Calculated properties

[r²SCAN with spin–orbit coupling] BaY2O4 (barium yttrium oxide) [Pnma, #62], n-type carriers: absolute Seebeck coefficient S(T = 600 K) at doping level N = 1e+18 cm⁻³ = -547 uV/K, absolute Seebeck coefficient S(T = 600 K) at doping level N = 1e+19 cm⁻³ = -350 uV/K, absolute Seebeck coefficient S(T = 600 K) at doping level N = 1e+20 cm⁻³ = -167 uV/K, absolute Seebeck coefficient S(T = 600 K) at doping level N = 1e+21 cm⁻³ = -39 uV/K
[HSE06 with spin–orbit coupling] In2TeSe2 [C2/m], electrons: absolute Seebeck coefficient S(T = 600 K) at doping level N = 1e+18 cm⁻³ = -521 uV/K, absolute Seebeck coefficient S(T = 600 K) at doping level N = 1e+19 cm⁻³ = -331 uV/K, absolute Seebeck coefficient S(T = 600 K) at doping level N = 1e+20 cm⁻³ = -178 uV/K, absolute Seebeck coefficient S(T = 600 K) at doping level N = 1e+21 cm⁻³ = -70 uV/K
[r²SCAN with spin–orbit coupling] Ba4SbPO [I4mm], electrons (remark: The undoped crystal's own electrons and holes change the coefficient by 10 μV/K or more up to 10¹⁸ per cm³ at 900 K, and the second set's often at heavier doping and lower temperature too. Those values hang on the gap, and on giving electrons and holes the same relaxation time. r2SCAN usually makes a gap too narrow. HSE06 gives these bands a gap of 1.07 eV): absolute Seebeck coefficient S(T = 600 K) at doping level N = 1e+18 cm⁻³ = -449 uV/K, absolute Seebeck coefficient S(T = 600 K) at doping level N = 1e+19 cm⁻³ = -257 uV/K, absolute Seebeck coefficient S(T = 600 K) at doping level N = 1e+20 cm⁻³ = -101 uV/K
[r²SCAN with spin–orbit coupling] KAlAs2O7 [P-1], electrons: absolute Seebeck coefficient S(T = 600 K) at doping level N = 1e+18 cm⁻³ = -497 uV/K, absolute Seebeck coefficient S(T = 600 K) at doping level N = 1e+19 cm⁻³ = -301 uV/K, absolute Seebeck coefficient S(T = 600 K) at doping level N = 1e+20 cm⁻³ = -127 uV/K
[HSE06 with spin–orbit coupling] S4SrY2 [Pnma, #62], n-type carriers: absolute Seebeck coefficient S(T = 600 K) at doping level N = 1e+18 cm⁻³ = -520 uV/K, absolute Seebeck coefficient S(T = 600 K) at doping level N = 1e+19 cm⁻³ = -323 uV/K, absolute Seebeck coefficient S(T = 600 K) at doping level N = 1e+20 cm⁻³ = -144 uV/K, absolute Seebeck coefficient S(T = 600 K) at doping level N = 1e+21 cm⁻³ = -43 uV/K
[HSE06 with spin–orbit coupling] CaIn2S4 (calcium indium sulfide) [Cccm, #66], n-type carriers: absolute Seebeck coefficient S(T = 600 K) at doping level N = 1e+18 cm⁻³ = -537 uV/K, absolute Seebeck coefficient S(T = 600 K) at doping level N = 1e+19 cm⁻³ = -349 uV/K, absolute Seebeck coefficient S(T = 600 K) at doping level N = 1e+20 cm⁻³ = -203 uV/K, absolute Seebeck coefficient S(T = 600 K) at doping level N = 1e+21 cm⁻³ = -72 uV/K
[HSE06 with spin–orbit coupling] Ca7N9NbSi2 [P21/m, #11], n-type carriers: absolute Seebeck coefficient S(T = 600 K) at doping level N = 1e+18 cm⁻³ = -563 uV/K, absolute Seebeck coefficient S(T = 600 K) at doping level N = 1e+19 cm⁻³ = -366 uV/K, absolute Seebeck coefficient S(T = 600 K) at doping level N = 1e+20 cm⁻³ = -179 uV/K, absolute Seebeck coefficient S(T = 600 K) at doping level N = 1e+21 cm⁻³ = -37 uV/K
[r²SCAN with spin–orbit coupling] Ag2Ge3Li3 [Pn-3m, #224], free holes (remark: The undoped crystal's own electrons and holes change the coefficient by 10 μV/K or more up to 10²¹ per cm³ at 300 K, up to 10²¹ at 600 K and up to 10²¹ at 900 K, and the second set's often at heavier doping and lower temperature too. Those values, of which some even have their sign reversed, hang on the overlap, and on giving electrons and holes the same relaxation time. r2SCAN can close a real gap. HSE06 gives these bands no gap): absolute Seebeck coefficient S(T = 600 K) at doping level N = 1e+18 cm⁻³ = -19 uV/K, absolute Seebeck coefficient S(T = 600 K) at doping level N = 1e+19 cm⁻³ = -19 uV/K, absolute Seebeck coefficient S(T = 600 K) at doping level N = 1e+20 cm⁻³ = -17 uV/K, absolute Seebeck coefficient S(T = 600 K) at doping level N = 1e+21 cm⁻³ = 8 uV/K